Formula & Symmetry & Case & Functional & Remark & Result \\
\hline
gas-phase reaction GaCl2(NiPr2) → GaCl2(NHiPr) + propene & - & - & r²SCAN-D4//PBE0-D3(BJ) & not checked against measurements & ΔH$_{rxn}$ at 298 K 67.8 kJ mol⁻¹ \\
monoclinic ZrO2 & P21/c & interstitial O, charge +2, C1 symmetry, local vibrational mode: the only one & PBEsol at r²SCAN's lattice & its lab check passed, but had no case like this; may lie within the host's longitudinal optical band & harmonic wavenumber 818 cm^-1 \\
Nb + W system (two neutral atoms in free space) & - & lowest electronic state identified & scalar-relativistic r²SCAN & - & HOMO energy at 0.8 Å -2.45 eV; HOMO energy at 0.9 Å -2.72 eV; HOMO energy at 1 Å -2.82 eV; HOMO energy at 1.1 Å -2.87 eV; HOMO energy at 1.2 Å -2.95 eV; HOMO energy at 1.3 Å -3.09 eV \\
YAuAl & Pnma, no. 62 & at the r2SCAN equilibrium geometry, lattice constants ordered b < a < c & HSE06 & - & ballistic conductance per unit area across the (001) plane 0.336 ×10¹⁵ S/m²; ballistic conductance per unit area across the (100) plane 0.339 ×10¹⁵ S/m²; ballistic conductance per unit area across the (010) plane 0.544 ×10¹⁵ S/m²; ballistic conductance per unit area across the (110) plane 0.490 ×10¹⁵ S/m²; ballistic conductance per unit area across the (101) plane 0.342 ×10¹⁵ S/m²; ballistic conductance per unit area across the (011) plane 0.513 ×10¹⁵ S/m² \\
gas-phase reaction SiF3(OiPr) → SiF3 + OiPr & - & - & r²SCAN-D4//PBE0-D3(BJ) & not checked against measurements & bond strength as the dissociation enthalpy at T = 298 K 499.6 kJ mol⁻¹ \\
the gas-phase oxygen transfer VOCl3 + CO → VCl3 + CO2 & - & - & transition-state theory with Eckart tunneling on PW6B95-D3(BJ)//ωB97X-D3(BJ) & the same calculation in ωB97M-V missed its lab check on rates; spin-contaminated; part of the path wasn't followed, so the barrier may be higher; needs a change of spin, so may be far slower & log10 of the singlet-channel high-pressure limiting rate coefficient in cm³ molecule⁻¹ s⁻¹ at 100 °C -31.2; log10 of the singlet-channel high-pressure limiting rate coefficient in cm³ molecule⁻¹ s⁻¹ at 200 °C -27.2; log10 of the singlet-channel high-pressure limiting rate coefficient in cm³ molecule⁻¹ s⁻¹ at 300 °C -24.6; log10 of the singlet-channel high-pressure limiting rate coefficient in cm³ molecule⁻¹ s⁻¹ at 400 °C -22.8 \\
tBuNH2 adsorbed on bare cubic TaN(100), distorted & - & undissociated, 0.65 molecules/nm² & r²SCAN+rVV10 & this method missed its lab check; the thin slab distorts; the surface is metastable, as it has a lower form & adsorbate binding energy E$_{b}$ (more negative = stronger binding) -1.66 eV \\
RuO$_{4}$ on an initially clean (110) surface of RuO$_{2}$ & - & undissociated, 0.85 molecules/nm² & vdW-DF2 & - & shortest O-Ru bond length between adsorbate and surface 2.01 Å \\
the gas-phase dissociation AlMe2(CF3) → AlMe2 + CF3 & - & - & PBE0-D3(BJ)//ωB97X-D3(BJ) & not checked against measurements & D_0 3.31 eV \\
one Cu atom on free-standing monolayer InSe with one Se vacancy in the upper face & - & where it lands from below & r²SCAN+rVV10 & - & Q$_{B}$(Cu) 0.32 e; Cu magnetic moment (Hirshfeld) 0.00 μB; total spin moment M$_{tot}$ 1 μB; r$_{min}$(Cu–Se) 2.35 Å; r$_{min}$(Cu–In) 2.73 Å \\
ScFeB4 & Pbam & r2SCAN structure, axes c < a < b & HSE06 & - & ballistic conductance per unit area across the (111) plane 0.0891 ×10¹⁵ S/m² \\
aqueous oxidation of the Si-B bond of Si(OH)3-BH3⁻ (a cluster model of boron-doped silicon) by H2O2 & - & +3 explicit H2O, 1 M etchant, 1-step oxidation & ωB97M-V/SMD//B3LYP-D4 & this method missed its lab check & reactant complex (RC) electronic energy relative to infinitely separated reactants -42.9 kJ mol⁻¹; electronic energy change from the isolated reactants to the product complex -545.2 kJ mol⁻¹ \\
amorphous InGaZnO4 & - & In atom (with a share of the trapped electrons; neighbours O at 2.15, 2.17, 2.27 and 2.35 Å; nearest metal Zn at 2.69 Å; 3.96 Å from the defect) at interstitial H (charge -1; as a hydroxyl; nearest metals Ga at 2.3 Å, Ga at 2.4 Å, Ga at 2.7 Å, Zn at 2.7 Å and Zn at 2.7 Å) & LAK on r²SCAN geometries & such values missed their lab check, which had only other elements; a learned potential made the glass; the structure isn't a minimum in HSE06; it may ionize in a larger cell; metals trap two of the electrons, and in HSE06 such forms are almost never as stable as charge +1; includes a lasting rearrangement of the glass & C_Q(¹¹⁵In) -250 MHz; electric-field-gradient (EFG) asymmetry η 0.69 \\
RuSi & Pm$\bar{3}$m, no. 221 & randomly placed interstitial O atoms, 11.8 for every 100 atomic sites of the perfect crystal & r²SCAN on PBEsol geometries & many defects may have changed form on relaxing; a cell changed shape, which a film might not allow & N(E$_{F}$) 0.22 states/(eV atom) \\
N2 adsorbed on bare Mo(110) & - & coverage 0.89 per nm², intact & RPBE & - & shortest N-Mo bond length between adsorbate and surface 2.09 Å \\
monoclinic HfO2 & P21/c & vacancy on Hf's site, charge -4, no free-carrier scattering, 1e20 defects/cm³, axes a < b < c & PBEsol (partly with r²SCAN force constants) + T-matrix and Boltzmann transport & the same calculation in r2SCAN missed its lab check on dopants that give free carriers; the defect's scattering is probably a little low; the change in the bonds probably reaches beyond the atoms calculated; the host's anharmonic force constants fit less well than usual; a lower structure may have been missed; this charge state may not be the stable one & a-axis phonon thermal conductivity at 300 K 8.04 W m⁻¹ K⁻¹; κ$_{L}$ along b at 300 K 9.31 W m⁻¹ K⁻¹; phonon thermal conductivity normal to the (001) plane at 300 K 7.14 W m⁻¹ K⁻¹ \\
β-Si3N4(0001) with 6.0 Si-H and 6.0 NH per nm² & - & surface N atom (bonded to 3 Si; level with the surface's top heavy atom; one of 3 alike) & HSE06 ΔSCF on r²SCAN+rVV10 geometries & its lab check passed, but had no case like this & E$_{B}$(N 1s) (E$_{vac}$ = 0, calibrated to one experimental line) 401.46 eV; E$_{B}$(N 1s) − E$_{B}$(substrate N 1s) -0.03 eV \\
the aqueous conversion of [Cu(C2H3O2)(H2O)5]⁺ (octahedral, doublet, ligand bound by 1 carboxyl O) to [Cu(C2H3O2)(H2O)3]⁺ (square pyramidal, doublet, ligand bound by 2 carboxyl O) & - & balanced by liquid water; ligand, in any protonation state: acetate & PBE0-D3(BJ)/SMD//B3LYP-D4 with no outer waters & not checked against measurements & ΔG°(25 °C) 3.7 kJ mol⁻¹ \\
model 4 of SiO$_{2}$ on polar 4H-SiC surfaces & - & C atom (bonded to 1 N at 1.52 Å and 3 Si at 1.96 to 1.98 Å; bonded to the added N; 1.3 Å into the 4H-SiC from the interface at the Si face (0001) of 4H-SiC) at a C dangling bond (backed by three C, a C on a Si site of the top layer) with N in place of the C (charge +1; spin moment 1 μB; 1.1 Å into the 4H-SiC from the interface at the Si face (0001) of 4H-SiC) in a stack & HSE06 & one small model of the interface & ground-state intrinsic atomic orbital (IAO) charge on the carbon atom -0.66 e \\
model SiOCH: methylated a-SiO$_{2}$, 2.8 Si-CH$_{3}$ nm⁻², 1.4 OH nm⁻² & - & reaction OH* + ethanedithiol → C2H5S2* + H2O (ethanedithiol = 1,2-ethanedithiol), 1.45 nm² periodic slab model & ωB97M-V//r²SCAN+rVV10 & not checked against measurements; one patch of a glass that a learned potential made; the slab may have a lower form & energy of the adsorbed products relative to the separated reactants -0.03 eV; overall energy change of reaction from isolated reactants to isolated products 0.22 eV; desorption energy E$_{des}$ of the gas-phase product 0.25 eV \\
RuAl & Pm$\bar{3}$m, no. 221 & sulfur in an interstitial position, ground-state configuration, S adjacent to 2 Al and 4 Ru, for H$_{2}$S reacting to give dissolved S and free H$_{2}$ & RPBE on rescaled r²SCAN geometries & not checked against measurements & E$_{sol}$ (no ZPE) 3.13 eV; solution energy including r2SCAN zero-point energy 3.08 eV \\
elementary step *BO → *B + *O on the Al/Ni-terminated (110) surface of NiAl & - & - & harmonic transition-state theory on rev-vdW-DF2 & this method missed its lab check on barriers; the barrier may be too low, as DFT didn't follow the whole path & base-10 logarithm of the forward reaction rate constant in s⁻¹ at 200 °C -2.6; base-10 logarithm of the forward reaction rate constant in s⁻¹ at 300 °C 0.0; base-10 logarithm of the forward reaction rate constant in s⁻¹ at 400 °C 1.8; base-10 logarithm of the per-site reverse rate constant in s⁻¹ at 300 °C and unit coverages 6.7 \\
bare (001) surface of C54-TiSi$_{2}$ & - & surface Si atom (bonded to 2 Si and 3 Ti, and to Pt of the adsorbate; 0.2 Å above the adsorbate-free surface's top heavy atom; one of 2 alike) beside intact adsorbed Pt(MeCp)Me3, 0.64 nm⁻² coverage & PBEsol ΔSCF on r²SCAN+rVV10 geometries & its lab check passed, but had no case like this; the thin slab distorts; the surface is metastable, as it has a lower form; partly dissociated, with a bond stretched by over 18%; at best metastable, as a reacted form is lower & binding energy E$_{b}$ of the silicon 2p3/2 level with respect to the Fermi energy after calibration to one experimental line 99.41 eV; E$_{B}$(Si 2p3/2) − E$_{B}$(substrate Si 2p3/2) 0.25 eV \\
amorphous oxide with a metal composition of In:Ga:Zn = 3:1:2 & - & O atom (bonded to 3 Ga; 3.04 Å from the defect) at interstitial H (charge -1; as a hydroxyl; nearest metals Ga at 2.5 Å, In at 2.8 Å, Zn at 2.8 Å, Zn at 3.2 Å and Ga at 3.3 Å) & HSE06 on r²SCAN geometries & such values missed their lab check; a learned potential made the glass; it may ionize in a larger cell; metals trap two of the electrons, and in HSE06 such forms are almost never as stable as charge +1 & ¹⁷O quadrupolar coupling constant C_Q 6.26 MHz \\